[LAK ΔSCF on r2SCAN geometries] amorphous InGaZnO4 of low density (5.24 g/cm³), Zn atom (neighbours O at 1.97, 2.00 and 2.03 Å; H at 1.66 Å; nearest metal Zn at 2.80 Å; 1.66 Å from the defect) at interstitial H (charge -1; as H on metal; nearest metals Zn at 1.7 Å, Zn at 1.8 Å, Ga at 3.3 Å, In at 3.5 Å and In at 3.6 Å) (remark: not checked against measurements; a learned potential made the glass; usually not the lowest form at this charge; includes a lasting rearrangement of the glass; without the cell's charged background, about 0.2 eV higher per unit of positive charge): core-level Zn 2p binding-energy shift (relative to its element's mean in the defect-free film) = 0.31 eV